First-principles data

Crystal & Case & Method & Remark & C_Q (e²qQ/h) of ⁶⁷Zn [MHz] & EFG tensor asymmetry \\
\hline
underdense amorphous InGaZnO$_{4}$ of density 5.24 g/cm³ & Zn atom (bonded to 4 O at 1.89 to 2.31 Å), defect-free, quenched sample 8 & DFT (r2SCAN) & such values missed their lab check; a learned potential made the glass; the sign means little, as η is near 1 & 35.2 & 0.91 \\